Calculated properties

Within HSE06-D3(BJ)//r2SCAN+rVV10, the etch step (*Si)3SiBr + NH3(g) → (*Si)3Si(NH2) + HBr(g) (NH3 replacing Br) on Si(111), with one Br on each top Si atom (1.15 nm² cell) (remark: not checked against measurements) is found to have an initial-state adsorption energy Ead (negative for binding) of -0.15 eV, a ΔE (separated reactants → separated products) of 0.50 eV, a reaction energy from separated reactants to adsorbed products of 0.16 eV and an energy required to desorb the volatile reaction product of 0.33 eV. The reaction O-Mn(EtCp)* + H2 → O-MnH* + EtCpH (co-reactant's ligand exchange; following O-H* + Mn(EtCp)2 → O-Mn(EtCp)* + EtCpH; the grafted Mn is bonded to one O and one OH of the surface) on α-cristobalite SiO2(101) with 4.9 single Si-OH groups per nm² (1.63 nm² surface cell) was studied in HSE06-D3(BJ)//r2SCAN+rVV10 (remark: not checked against measurements), where its pre-reaction adsorption energy, negative when bound equals -0.07 eV, its ΔE_rxn from the separated reactants to the separated products equals 1.23 eV, its reaction energy from separated reactants to adsorbed products, before desorption equals 0.36 eV and its energy needed to release the adsorbed product into the gas phase equals 0.87 eV. The etch step (*N)SiCl3 + HF(g) → *NH + SiCl3F(g) (HF breaking the last Si-N back bond; once the site has reacted with 2 HCl) on β-Si3N4(0001) with 6.0 Cl and 6.0 NH per nm² (1.50 nm² cell) was studied in HSE06-D3(BJ)//r2SCAN+rVV10 with a ωB97M-V cluster correction (remark: not checked against measurements; includes the strain of a crowded layer), where its initial-state adsorption energy Ead (negative for binding) equals -0.21 eV, its ΔE (separated reactants → separated products) equals -1.42 eV, its reaction energy from separated reactants to adsorbed products equals -1.99 eV and its energy required to desorb the volatile reaction product equals 0.57 eV. The etch step (*Ge)3GeBr + HCl(g) → (*Ge)2GeBrCl + *GeH (HCl breaking the Ge-Ge back bond) on H-terminated Ge(111) with one H per top-layer Ge atom (1.25 nm² surface cell) was studied in rev-vdW-DF2//r2SCAN+rVV10 (remark: not checked against measurements), where its binding energy of the reactant on the surface before reaction (negative if bound) equals -0.22 eV and its energy of the product relative to the separated reactants equals 0.57 eV. The reaction O-InEt2* + H2O → O-InEt(OH)* + C2H6 (co-reactant's ligand exchange; following O-H* + InEt3 → O-InEt2* + C2H6; the grafted In is bonded to two O of the surface) on amorphous InGaZnO4 with 6.9 OH per nm² (1.16 nm² cell) was studied in RPBE//r2SCAN+rVV10 (remark: not checked against measurements; one patch of a glass that a learned potential made), where its reactant Ead (negative for exothermic adsorption) equals -0.28 eV and its reaction energy ΔE at the best site sampled, with reactants and products at infinite separation equals -1.29 eV. The reaction PH2C(CH3)3(g) → PHC(CH3)3* + H* (dissociative adsorption) at the two atoms of one dimer (bare As and bare As) on clean c(4×4)β-reconstructed AlAs(001) surface (block-centre dimer, cell 1.28 nm²) was studied in HSE06-D3(BJ)//r2SCAN+rVV10 (remark: not checked against measurements), where its reactant Ead (negative for exothermic adsorption) equals -0.60 eV and its ΔE_rxn relative to the separated reactants, best site found equals -0.78 eV. Within HSE06-D3(BJ)//r2SCAN+rVV10, the reaction AsH2C(CH3)3(g) + Cl* → AsHC(CH3)3* + HCl(g) (exchange with a surface group; the molecule's H atom bonds to the surface group's Cl atom, and the rest of the molecule stays on the surface) at a surface Ga atom on (110)-oriented GaP surface, otherwise free of adsorbates (H adsorbed on a neighboring P atom, simulation cell of 1.25 nm²) (remark: not checked against measurements) is found to have a reactant Ead (negative for exothermic adsorption) of -1.36 eV and a ΔE_rxn (separated reactants → separated products) of 0.59 eV. The ligand transfer F* + AlCl(CH3)2 → CH3* + AlFCl(CH3), which hands CH3 to a top Hf atom (originally bonded to 6 F; already with 2 CH3 in place of as many F) on HfF4 (100) (1.52 nm² surface cell) was studied in RPBE//r2SCAN+rVV10 (remark: not checked against measurements), where its binding energy of the reactant on the surface before reaction (negative if bound) equals -0.15 eV and its energy of the separated products relative to the separated reactants, in the most stable surface configuration found equals 1.45 eV. The ligand transfer F* + AlCl(CH3)2 → CH3* + AlFCl(CH3), which hands CH3 to the added Zn atom (originally bonded to 5 F) on ZnF2(110) with one added ZnF2 unit (1.65 nm² cell) was studied in HSE06-D3(BJ)//r2SCAN+rVV10 (remark: not checked against measurements), where its binding energy of the reactant on the surface before reaction (negative if bound) equals -2.32 eV. Within r2SCAN+rVV10, the reaction H2O(g) + CH3* → OH* + CH4(g) (exchange with a surface group; the molecule's H atom bonds to the surface group's C atom, and the rest of the molecule stays on the surface) at a surface In atom on otherwise clean (11-20)-oriented InN surface (adjacent N-H group, surface supercell of 1.40 nm²) (remark: not checked against measurements) is found to have a pre-reaction adsorption energy, negative when bound of -1.44 eV and a ΔE_rxn from the separated reactants to the separated products of -0.25 eV. The ligand transfer O* + BBr3 → O-BBr2* + Br*, which hands Br to a top Zr atom (originally bonded to 6 O) on bare monoclinic ZrO2(-111) (1.33 nm² cell) was studied in rev-vdW-DF2//r2SCAN+rVV10 (remark: not checked against measurements), where its binding energy of the reactant on the surface before reaction (negative if bound) equals -2.75 eV.